First-principles data

Measurements on Al2S3 (P61) find a formation enthalpy of -172.9 kcal/mol (298 K, combustion microbomb calorimetry). At the vdW-DF-cx level, Al2S3 (I41md) (remark: doubtful: it includes the strain energy of another functional's geometry) shows a ΔHf of -1.1 eV atom⁻¹. At the hybrid DFT (HSE06) level, a 2D sheet of Pt3S2Se4 shows an electron affinity χ of 4.2 eV. At the DFT (r2SCAN) level, Cu4AuSn intermetallic (C2) shows a cell volume per atom of 14 Å³ per atom. At the DFT-PBEsol level, Ge substituting for In (site 3 of 3) in ScIn3Al4N8 (P3m1) (1 in 9) shows a substitutional energy of -0.7 eV. At the DFT-PBEsol level, ordered Sn2HgSe1.5Te1.5 (Pm) shows an electron effective mass of 0.15 m0. According to DFT-PBEsol, the (10-11) surface of Ta3C2 (R-3c) (6.7 Å film) has a surface energy per unit area of 3.7 J/m2. At the r²SCAN+SOC level, Mg2LaZn2Sn2 intermetallic (R-3m) (remark: doubtful: it includes the strain energy of another functional's geometry) shows a ΔHf of -0.3 eV atom⁻¹. At the DFT-PBEsol level, a (001)-oriented surface of TaNb2W8 intermetallic (C2/m) (20.6 Å slab) shows a density of states within about 0.2 eV of the Fermi energy of 0.626 states/eV per atom. According to r²SCAN+rVV10+SOC, a (010)-oriented surface of W7Ag intermetallic (Cmmm) (11.1 Å slab) has an electron work function of 4.9 eV. According to OFR2, Y2Co3RhB4C2 (C222) has a calculated VBM–CBM gap of 0.0 eV. At the TM level, a neutral missing Re atom in cobalt rhenium oxide (CoRe2O8) (P-3) (supercell size: 33 atoms) shows a density of states within about 0.4 eV of the Fermi energy of 0.216 states/eV per atom, a spin polarization near the Fermi level of -67.50 %, a total spin magnetic moment of the cell of 10 μB and a maximum local spin moment of 2.696 μB. According to DFT (LDA), the (110) surface of MoAl (Fd-3m) (4.4 Å film) has a density of states within about 0.2 eV of the Fermi energy of 1.161 states/eV per atom.